## Sn_Zn point defect close to the interface of amorphous Al2O3 on amorphous InGaZn4O7, in the amorphous InGaZn4O7, 6.8 Å away from interface 1
HISS results
remark: one site in one model; shallow levels aren't counted
only stable charge state within the gap of amorphous InGaZn4O7: 2 e

## near-interfacial H_i defect in an a-HfO2/a-InGaZn4O7 stack, amorphous InGaZn4O7 layer, 5.8 Å away from interface 1, bonded to 1 oxygen when the charge is +1 and to 1 indium when it is -1
HSE06 results
remark: one site in one model; shallow levels aren't counted
only stable charge state within the gap of amorphous InGaZn4O7: 1 e